Calculated properties

Formula, System, Functional, Remark, Result
Mg3Fe/a-HfSiO4 interface, -, r²SCAN with HSE06 band edges, a learned potential made the glass; doubtful, Schottky barrier height for holes 5.165 eV
vertical PtTeS/SnS2 heterostructure of monolayers, -, HSE06 with r²SCAN's spin-orbit shift, -, calculated band gap of SnS2 2.457 eV; calculated band gap of PtTeS 1.230 eV
Pm-3m LaSn3(110) on P-3m1 ZrS2(0001), -, r²SCAN+rVV10 with HSE06 band edges, this method failed a lab check: a barrier's change between two metals on one substrate, Schottky barrier height for electrons 0.22 eV; Schottky barrier height for holes 1.45 eV
Ni(110) with a LaOF(100) overlayer, -, r²SCAN+rVV10, this method missed its lab check, out-of-plane static dielectric constant of the film 15.0
Ti3Pd5/GaAs(110) interface, -, r²SCAN with HSE06 band edges, this method failed its lab check, Schottky barrier height for electrons 0.45 eV; Schottky barrier height for holes 0.77 eV
Ge→Bi substitution at the NiGe(001)/Ge(001) junction interface, 1.03×10¹⁴ per cm², HSE06, the Fermi level reaches a band edge; a coarse k-mesh; an idealized interface; the same calculation in r2SCAN failed its lab check, dopant-induced shift of the electron Schottky barrier -0.04 eV
crystalline Nb3Au/a-HfSiO4 interface, -, r²SCAN with HSE06 band edges, a learned potential made the glass; doubtful, Schottky barrier height for holes 4.475 eV
Pt(100)/Nd2O2S(01-11), -, r²SCAN+rVV10 with HSE06 band edges, this method failed a lab check: a barrier's change between two metals on one substrate; 4f levels left out, Schottky barrier height for electrons 1.84 eV; Schottky barrier height for holes 2.05 eV
ZrSi(010)/Ag2SiO3(001), -, r²SCAN+rVV10 with HSE06 band edges, this method failed a lab check: a barrier's change between two metals on one substrate, Schottky barrier height for electrons 0.31 eV; Schottky barrier height for holes 1.71 eV
CdZnTe2(100) [zincblende (110)] with a Pr(0001) overlayer, -, r²SCAN+rVV10, -, shortest interatomic distance across the interface 3.05 Å; interface dipole Δ -0.75 eV
I-42d AgAlSe2(101) on P42/mnm TiO2(110), -, r²SCAN+rVV10, -, work of separation 0.88 J m⁻²; shortest interatomic distance across the interface 1.84 Å; interface dipole Δ 1.10 eV
FePt(101) with a PdCoO2(01-12) overlayer, -, r²SCAN+rVV10, -, work of separation 2.44 J m⁻²; shortest interatomic distance across the interface 1.91 Å; junction contact potential 0.30 eV
HoS(100)/MgAl2O4(110), -, r²SCAN+rVV10 with HSE06 band edges, this method failed a lab check: a barrier's change between two metals on one substrate; 4f levels left out, Schottky barrier height for electrons 2.70 eV; Schottky barrier height for holes 4.57 eV
CrIr/a-HfO2 interface, -, r2SCAN, a learned potential made the glass; this method failed a lab check: effective work function on HfO₂, effective metal work function 4.376 eV
amorphous SiO2/largely crystalline HfO2 with an oxide layer of 75% Be and 25% Ge, -, r²SCAN with HSE06's opening, a learned potential made the glass, calculated slab Eg 4.932 eV
Fm-3m Pd(100) on P-4m2 InGaAs2(001) [zincblende (100)], -, r²SCAN+rVV10, this method failed a lab check: work of separation, work of separation 2.60 J m⁻²